[harmonic transition-state theory on RPBE//rev-vdW-DF2] reaction Ir(C2H4)2(acac)* → Ir(C2H4)(acac)* + C2H4* on Ir(100), acac: acetylacetonate (remark: it probably has a faster way to split): log10 of the forward rate coefficient in s⁻¹ at 200 °C = 11.7, log10 of the forward rate coefficient in s⁻¹ at 300 °C = 12.0, log10 of the forward rate coefficient in s⁻¹ at 400 °C = 12.2, log10 kb (s⁻¹ per site, unit coverages) at 300 °C = -0.8, log10 of the reactive uptake coefficient per gas-surface collision at T = 300 °C = -1.9
[harmonic transition-state theory on RPBE//rev-vdW-DF2] CCHCHCHCC(a) → CCCHCHCC(a) + H(a) on the Rh(100) facet: log10 of the forward rate coefficient in s⁻¹ at 200 °C = 5.5, log10 of the forward rate coefficient in s⁻¹ at 300 °C = 6.7, log10 of the forward rate coefficient in s⁻¹ at 400 °C = 7.6, log10 kb (s⁻¹ per site, unit coverages) at 300 °C = 7.0
[harmonic transition-state theory on optB88-vdW//rev-vdW-DF2] elementary step RuCl2(CO)3* → RuCl(CO)3* + Cl* on the Al-terminated (100) surface of RuAl at a preadsorbed Al coverage of 14.9 nm⁻², slab cell with a surface area of 1.07 nm² (remark: the same calculation in rev-vdW-DF2 missed its lab check on clean surfaces' barriers; it may split as it lands; the layer is metastable; a lower path, on which other bonds change too, may exist; may be too fast, as any rise to the separated fragments isn't counted): log10 of the forward rate coefficient in s⁻¹ at 200 °C = 5.4, log10 of the forward rate coefficient in s⁻¹ at 300 °C = 6.7, log10 of the forward rate coefficient in s⁻¹ at 400 °C = 7.6
[harmonic transition-state theory on optB88-vdW//rev-vdW-DF2] CH3CH2I* → CH2CH2I* + H* on Ru(0001) precovered with 5.9 Cl/nm², slab cell with a surface area of 1.02 nm² (remark: the same calculation in rev-vdW-DF2 missed its lab check on clean surfaces' barriers; the barrier may be too high, as the path starts above the reactants' lowest state): log10 of the forward rate coefficient in s⁻¹ at 200 °C = 0.5, log10 of the forward rate coefficient in s⁻¹ at 300 °C = 2.5, log10 of the forward rate coefficient in s⁻¹ at 400 °C = 3.9, log10 kb (s⁻¹ per site, unit coverages) at 300 °C = 8.2
[harmonic transition-state theory on RPBE//rev-vdW-DF2] CH3N(CH2)CH3* → CH3N(CH)CH3* + H* on Al/Cu-terminated θ-CuAl2(101): log10 of the forward rate coefficient in s⁻¹ at 200 °C = 5.9, log10 of the forward rate coefficient in s⁻¹ at 300 °C = 7.5, log10 of the forward rate coefficient in s⁻¹ at 400 °C = 8.6, log10 kb (s⁻¹ per site, unit coverages) at 300 °C = 12.0
[harmonic transition-state theory on r²SCAN+rVV10//rev-vdW-DF2] silicon-assisted abstraction MoF5* + Si* → MoF4* + SiF* on Mo(110) precovered with 10.7 Si per nm², slab cell with a surface area of 1.12 nm² (remark: the same calculation in rev-vdW-DF2 missed its lab check on clean surfaces' barriers; a ligand has nearly left the adsorbed molecule; an adsorbed state may be short-lived; the surface itself rearranges; the path may rise further; only an estimate, as no saddle converged; may be too fast, as any rise to the separated fragments isn't counted): log10 of the forward rate constant in s⁻¹ at 200 °C, per site at unit coverages = -4.7, log10 of the forward rate constant in s⁻¹ at 300 °C, per site at unit coverages = -1.8, log10 of the forward rate constant in s⁻¹ at 400 °C, per site at unit coverages = 0.2
[harmonic transition-state theory on rev-vdW-DF2] SiCl2SiCl3(ads) → SiCl3(ads) + SiCl2(ads) on NiSi(010) (Ni–Si termination, axis order b < a < c) (remark: this method missed its lab check on barriers; the saddle has no imaginary mode on a rigid slab): log10 of the forward rate coefficient in s⁻¹ at 200 °C = 9.3, log10 of the forward rate coefficient in s⁻¹ at 300 °C = 9.9, log10 of the forward rate coefficient in s⁻¹ at 400 °C = 10.3, log10 kb (s⁻¹ per site, unit coverages) at 300 °C = 1.8
[harmonic transition-state theory on RPBE//rev-vdW-DF2] Co(CO)3(NO)_ad → Co(CO)2(NO)_ad + CO_ad on H-precovered CoSi2(111) (Si-term., 8.1 H_ad/nm²), slab cell with a surface area of 1.12 nm² (remark: the layer rearranges into a lower form than its reference; counts from the reactant's rearranged layer; the top may be too high, as its layer is in a higher form than the reactant's; may be too fast, as any rise to the separated fragments isn't counted; the reactant is unbound in this method, so this means little): log10 of the forward rate coefficient in s⁻¹ at 200 °C = -0.6, log10 of the forward rate coefficient in s⁻¹ at 300 °C = 1.5, log10 of the forward rate coefficient in s⁻¹ at 400 °C = 3.1
[harmonic transition-state theory on rev-vdW-DF2] reaction SiH3CH3* → CH3* + SiH3* on Si-terminated tetragonal MoSi2(112) precovered with 4.0 PF3 per nm², slab cell with a surface area of 1.24 nm² (remark: this method missed its lab check on clean surfaces' barriers; the surface itself rearranges; the layer rearranges into a lower form than its reference; the layer has a lower arrangement that the search missed; counts from the reactant's rearranged layer; the top may be too high, as its layer is in a higher form than the reactant's; the search may have missed a lower arrangement of the layer; only an estimate, as no saddle converged): log10 of the forward rate coefficient in s⁻¹ at 200 °C = -10.5, log10 of the forward rate coefficient in s⁻¹ at 300 °C = -6.6, log10 of the forward rate coefficient in s⁻¹ at 400 °C = -3.9
[harmonic transition-state theory on r²SCAN+rVV10//rev-vdW-DF2] reaction Ni(acac)2* → Ni(acac)* + acac* on Al/Ni-terminated NiAl(110) precovered with 1.8 CH3CH(CH2)CH3 per nm², 1.64 nm² cell, acac: acetylacetonate (remark: the same calculation in rev-vdW-DF2 missed its lab check on clean surfaces' barriers; the barrier may be far too high, as the top wasn't joined to the reactant; no saddle, as the path falls straight to the products; may be too fast, as any rise to the separated fragments isn't counted): log10 of the forward rate coefficient in s⁻¹ at 200 °C = 5.1, log10 of the forward rate coefficient in s⁻¹ at 300 °C = 6.4, log10 of the forward rate coefficient in s⁻¹ at 400 °C = 7.3, log₁₀ of the reaction probability per gas-surface collision at 300 °C, without blocking by the layer = 0.0
[harmonic transition-state theory on r²SCAN+rVV10//rev-vdW-DF2] reaction Sc(Cp)* → Sc(cyclo[CCHCHCHCH])* + H* on Al/Sc-terminated Al3Sc(111) precovered with 6.9 Sc per nm², slab cell with a surface area of 1.16 nm² (remark: the same calculation in rev-vdW-DF2 missed its lab check on clean surfaces' barriers; may include the slab's own magnetism; the program warned about an electronic state): log10 of the forward rate coefficient in s⁻¹ at 200 °C = 9.5, log10 of the forward rate coefficient in s⁻¹ at 300 °C = 9.9, log10 of the forward rate coefficient in s⁻¹ at 400 °C = 10.3, log10 kb (s⁻¹ per site, unit coverages) at 300 °C = 1.2